Crystal & Symmetry & Case & Functional & Result \\
\hline
Ti₂VCu₃ & P3m1, #156 & P = 2 GPa & DFT-LDA & density of states within about 0.2 eV of the Fermi level 0.864 states/eV per atom \\
delta-AuSn & P63/mmc & +3% biaxial strain in the (10-10) plane, other dimensions held & r2SCAN meta-GGA & density of states within about 0.2 eV of the Fermi level 0.328 states/eV per atom; mean Fermi velocity 11.59 10⁵ m/s; mean in-plane stress, positive in tension 4.699 GPa \\